DFT results

Crystal & Symmetry & Case & Functional & E_vac − EF [eV] \\
\hline
Hf2Mn3Ge & P6_3/mmc & (0001) face & r2SCAN & 3.77 \\
Zn3Bi4Sb2 & P-1 & (010) surface & PBEsol & 4.12 \\
NiPdSi2 & Pmc2_1 & (110) face, treated as non-magnetic & r2SCAN & 4.78 \\
Ti5Sb3 & Pnma & (111) face & r²SCAN+rVV10 & 4.06 \\
WPt & P4/mmm & (201) face & r2SCAN & 5.02 \\
RbLa2Se3 & P6_3/mmc & (0001) face & r2SCAN & 1.52 \\
LaMgAl4 & P6/mmm & (20-23) face & r2SCAN & 3.76 \\
NdNi2Sn2 & P4/nmm & (103) surface, no spin & r2SCAN & 4.07 \\
Pd2AgAl & P4/mmm & (102) face & r2SCAN & 4.72 \\
TiMn2 & P6_3/mmc & (21-30) face & r2SCAN & 3.90 \\
Zr8N5 & C2/m & (31-1) surface & r2SCAN & 2.94 \\
Cu7Au3 & C2/m & (11-2) face & r2SCAN & 4.91 \\
HfRh2Au & P4/mmm & (110) face & r2SCAN & 4.30 \\
Ti2Ga2Al & P4/m & (210) face & r2SCAN & 4.33 \\
Cs6K7 & P6_3/mmc & (10-10) face & r²SCAN+rVV10 & 2.13 \\
HfTa2Se6 & C2/m & (20-1) face & r²SCAN+D4 & 4.98 \\
YZr3N4 & C2/m & (31-1) face & r2SCAN & 1.86 \\
PdZnIn & Pnma & (100) face & r2SCAN & 4.03 \\
CePtSi2 & Cmcm & (101) surface & r2SCAN & 4.05 \\
Mg4Ag3Sn & Im-3m & (211) surface & r2SCAN & 3.96 \\
Zr5Co4Ni & C2/m & (100) face & r2SCAN & 3.72 \\
RbPt4Si4 & I4/m & (130) surface & r2SCAN & 3.69 \\
CaAu2In & Fm-3m & (110) surface & r²SCAN+rVV10 & 3.47 \\
ScPtZn2 & Pmmn & (100) face & r2SCAN & 4.29 \\